Simulation summary

| Compound | Case | Theory | Result |
|---|---|---|---|
| IM2 in H2O-driven scission of the Si–Ge bond of the SiGe model cluster Si(OH)2F–GeH3 in water | 3 further explicit waters, in pure water, associative path; at this point: with the bond broken and a new group on the center | ωB97M-V/SMD//B3LYP-D4 | IAO net charge q(Si) of the central atom 2.01 e; net atomic charge of the leaving Ge from IAO population analysis -0.28 e |
| second intermediate species formed when an aqueous OH⁻ ion breaks the silicon–germanium bond of the SiGe model compound Si(OH)F2-GeH3 | 3 further explicit waters, etchant at 1 mol/L, associative path; at this point: with the bond broken and a new group on the center | ωB97M-V/SMD//B3LYP-D4 | IAO net charge q(Si) of the central atom 2.05 e; net atomic charge of the leaving Ge from IAO population analysis -0.34 e |
| second intermediate on the aqueous HF2⁻ pathway for breaking the Si-Si bond of the Si(SiH3)F2-SiH3 silicon cluster | 2 further explicit waters, etchant at 1 mol/L, associative path; at this point: with the bond broken and a new group on the center | ωB97M-V/SMD//B3LYP-D4 | IAO net charge q(Si) of the central atom 1.65 e; net atomic charge of the leaving Si from IAO population analysis -0.24 e |
| fourth transition state in the aqueous cleavage of the Si-Si bond of SiF3-SiH2SiH3 (a cluster model of silicon) by F⁻ | 3 further explicit waters, etchant at 1 mol/L, associative path; at this point: 2 H transfers | ωB97M-V/SMD//B3LYP-D4 | IAO net charge q(Si) of the central atom 2.08 e; net atomic charge of the leaving Si from IAO population analysis -0.33 e |
| fourth intermediate in the aqueous cleavage of the Si-Ge bond of SiF3-Ge(GeH3)3 (a cluster model of SiGe) by F⁻ | 3 further explicit waters, etchant at 1 mol/L, associative path; at this point: with the bond broken and a new group on the center | ωB97M-V/SMD//B3LYP-D4 | IAO net charge q(Si) of the central atom 2.06 e; net atomic charge of the leaving Ge from IAO population analysis -0.43 e; bond order (Wiberg) of the new Si–O linkage 0.67 |